Calculated properties

clean Si(100)-p(2×2) buckled-dimer surface after addition of 1.7 H atoms per nm², recoil ejection of H from the surface, outermost H atom with 1 H-Si bond to the surface, 3.689 eV recoil along the outward surface normal, 1.18 nm² cell, 0 K, single trajectory; r2SCAN molecular dynamics; sphere-integrated magnetic moment on the H after 2.14 fs: 0.00 μ_B; sphere-integrated magnetic moment on the H after 4.95 fs: 0.00 μ_B; sphere-integrated magnetic moment on the H after 9.16 fs: 0.32 μ_B; sphere-integrated magnetic moment on the H after 15.16 fs: 0.36 μ_B